Computed values

| crystal | symmetry | system | functional | remark | result |
|---|---|---|---|---|---|
| (101̄2) twin boundary in WC-type TaN with interstitial H | - | one solute atom per 0.69 nm² | r²SCAN | not checked against measurements | Rice-Wang change in the work of separation per solute atom (negative if embrittling) (solute left where the cleavage finds it) -0.78 eV; change in the work of separation per area (solute left where the cleavage finds it) -0.18 J/m²; free-surface segregation energy from an interstitial site in bulk TaN (negative if bound) (solute left where the cleavage finds it) -2.09 eV |
| aluminum (111) (clean starting surface, added fluorine coverage 7.3 nm⁻²) | - | recoil ejection of AlF from the surface, kick along the outward normal to the group AlF as a whole, which has 3 Al-F bonds to the surface and whose Al lies 1.58 Å below the highest atom, 0.83 nm² cell at 0 K, one trajectory after a recoil of 9.413 eV | r2SCAN molecular dynamics | - | largest displacement in the slab (as the AlF comes clear) 1.43 Å |
| tetragonal (P42/nmc) HfO2 with La on 3.12% of the cation sites and V on 3.12% of the cation sites | - | stress-free, one quasi-random Hf30LaVO64 cell | LDA | the same calculation in r2SCAN+rVV10 missed its lab check; the tetragonal cell is distorted, and is tetragonal only on average; linear only in small fields | mean static permittivity (at fixed strain) 35.4; lowest principal static permittivity (at fixed strain) 20.4; middle principal static permittivity (at fixed strain) 35.3; highest principal static permittivity (at fixed strain) 50.6 |
| non-crystalline In–Ga–Zn oxide with [In]:[Ga]:[Zn] = 1:1:4 | - | Zn atom (bonded to 5 O; to 4 O without the defect; 2.51 Å from the defect) at interstitial H (charge +1; as a hydroxyl; nearest metals Zn at 2.4 Å, Zn at 2.5 Å, Zn at 2.5 Å, Zn at 2.7 Å and In at 3.2 Å) | r²SCAN | not checked against measurements; a learned potential made the glass; without the cell's charged background, about 0.2 eV higher per unit of positive charge; with the core hole its sign may differ | initial-state Zn 1s binding-energy shift (relative to its element's mean in the defect-free film) 0.11 eV; initial-state Zn 1s binding-energy shift (relative to the same atom without the defect) 0.07 eV |
| ordered AlSb₀.₅As₀.₅ | P4̄m2 | B at the Sb position (B_Sb), an ordered alloy | r2SCAN+rVV10 with HSE06 band edges | not converged with the cell's size; spin-orbit coupling matters here, and is left out | transition level above valence band (-1/-2) 0.63 eV; transition level below conduction band (-1/-2) 0.70 eV |
| zinc and tin co-doped AlN, rocksalt phase, at 4.17% and 4.17% of the cation sites, respectively | - | stress-free, one quasi-random Al44Zn2Sn2N48 cell | PBEsol | not checked against measurements | lattice constant a 4.087 Å |
| bare In0.5Ga0.5As(110) | - | etch step Cl2(g) → Cl (on 1 As) + Cl (on 1 Ga) (Cl2 breaking its Cl-Cl bond), 1.46 nm² cell | HSE06-D3(BJ)//r2SCAN+rVV10 | its k-points omit Γ, so the gap may be too wide; the alloy is an ordered stand-in | computed gap of the thin slab with its surface states (before the step) 1.97 eV; highest occupied level of the slab (before the step, relative to vacuum) -5.54 eV; lowest unoccupied level of the slab (before the step, relative to vacuum) -3.56 eV; computed gap of the thin slab with its surface states (at the transition state) 1.29 eV; computed gap of the thin slab with its surface states (with the products adsorbed) 1.96 eV |
| SiBr₂CH₃* dissociation into CH₃* and SiBr₂* on W(110) | - | - | rev-vdW-DF2 | this method missed its lab check; the barrier may be far too high, as the path may not begin at the reactant's lowest pose; only an estimate, as no saddle converged; a reactant or product has no intact minimum; further bonds break past the saddle | activation barrier from the adsorbed reactant 1.69 eV |